Simulation summary

When the point defect Sb_Te in trigonal Zn2MgTe2Se in P3m1 is calculated with the study of a defect (r2SCAN, against HSE06's band edges, with one trapped carrier's self-interaction removed), the defect's formation energy in mid-gap, under the growth that favours it is 0.18 eV.

When V on Ge's site in Sr4Ti4Ge5O22 in P21/c is calculated with the study of a defect (r2SCAN, against HSE06's band edges, with one trapped carrier's self-interaction removed), the defect's formation energy in mid-gap, under the growth that favours it is -1.11 eV.

We ran the study of a defect (r2SCAN+rVV10, against HSE06's band edges) on the point defect H_i in orthorhombic GaBe2HgCuTe5 in C2221 and found that its defect's formation energy in mid-gap, under the growth that favours it is 1.41 eV.

When interstitial H in Al2SbAs in P63mc is calculated with the study of a defect (r2SCAN+rVV10, against HSE06's band edges), the defect's formation energy in mid-gap, under the growth that favours it is 1.52 eV.